DFT results

Task: estimate the r2SCAN with semicore states result for an O atom (bonded to 1 Ga and 3 Zn at 1.95 to 2.18 Å) in amorphous InGaZnO4 (cooled at 3 K/ps) (defect-free, quenched sample 2) (remark: such values missed their lab check; a learned potential made the glass).
Answer: quadrupole coupling C_Q of ¹⁷O -2.85 MHz